Computed values

| formula | case | functional | remark | result |
|---|---|---|---|---|
| ring-C6 adsorbed on Si-terminated C54-TiSi2(111) | ring-C6: a ring of bare carbon atoms | rev-vdW-DF2 | this method missed its lab check; the surface itself rearranges | formation energy (against CH4(g) and H2(g)) 10.65 eV |
| amorphous HfO2 with 6.7 OH/nm² | reaction O-H* + MoO2Cl2 → O-MoO2Cl* + HCl at a full inhibitor layer of butanethiol (bound by BuSH + OH* → C4H9S* + H2O; 3.3 per nm²), less one molecule per cell,, 1.19 nm² supercell, gas pressure 10 Pa | transition-state theory on r2SCAN+rVV10 | not checked against measurements; one patch of a glass that a learned potential made; with estimated vibrations | log10 of the net rate per site in s⁻¹, ignoring competing reactions (250 °C) 4.2; log10 of the net rate per site in s⁻¹, ignoring competing reactions (400 °C) 3.7; log10 of the net rate per site in s⁻¹, ignoring competing reactions (550 °C) 2.9 |
| α-AlF3(01-12) with one added AlF3 unit | ligand transfer F* + BCl3 → Cl* + BFCl2, which hands Cl to the added Al atom (originally bonded to 5 F; already with 2 Cl in place of as many F), 1.92 nm² cell | r2SCAN+rVV10 | not checked against measurements; other bonds change too | reaction energy (from the separated reactants to the adsorbed products, before desorption) 0.04 eV |
| H-covered GaN(0001) | reaction GaH(g) + H* → GaH2* (insertion in a surface bond) at a surface Ga atom, H on three top atoms in four, 1.05 nm² cell | r2SCAN+rVV10 | not checked against measurements | activation barrier (from the adsorbed state) 1.61 eV; transition-state energy (relative to the separated reactants) -0.99 eV; reverse barrier 1.53 eV |
| SiGe:C (F-43m, N_C = 3.7×10²⁰ cm⁻³, 1.56% of Si sites) | long-range-ordered alloy, regularly spaced neutral dopants, constrained to the pristine r2SCAN cell, no SO coupling | r²SCAN | not checked against measurements | band velocity relative to the undoped band's (corrected for the array's band folding, conduction band, at the level that one electron per dopant would reach) 0.95; spectral weight kept by the unfolded band (conduction band, at the level that one electron per dopant would reach) 76 %; share of the band on C (conduction band, at the level that one electron per dopant would reach) 4.8 %; share of the band on the replaced atom before doping (conduction band, at the level that one electron per dopant would reach) 0.7 % |
| boron–mercury neutral-atom pair in isolation | lowest state found, referenced to the free atoms | scalar-relativistic r2SCAN | not checked against measurements | interaction energy (1.8 Å apart) 0.493 eV; interaction energy (2 Å apart) -0.309 eV; interaction energy (2.2 Å apart) -0.526 eV |
| bare Ir(111) slab | surface Ir atom (bonded to 9 Ir, and to Ti of the adsorbate; level with the adsorbate-free surface's top heavy atom) beside intact adsorbed TiF4, surface concentration Γ = 0.98 nm⁻² | r2SCAN+rVV10 | - | shortest bond length Ir-Ir 2.67 Å; longest bond length Ir-Ir 2.79 Å; bond length Ir-Ti (to the adsorbate) 2.48 Å |
| the gas-phase dissociative ionization e⁻ + SiFI2 → SiFI⁺ + I + 2 e⁻ | - | CCSD(T)//ωB97X-D3(BJ) | not checked against measurements | thermochemical threshold energy at 0 K 10.74 eV |